DFT results

Formula  Space group  Functional  N(E) within ~0.2 eV of EF [states/eV per atom]  Average band velocity magnitude at EF [10⁵ m/s]
CRhV₂  R3̄m  HSE06 hybrid DFT  0.573  4.146